DFT results

Within r²SCAN, intermetallic Yb3Pd2Ga9 in Immm, orthorhombic is found to have a mean imaginary part of the interband dielectric function from 800 to 2500 nm of 40.

intermetallic Au5AlBi in P4/mmm, tetragonal was studied in r²SCAN, where its mean imaginary part of the interband dielectric function from 800 to 2500 nm equals 58.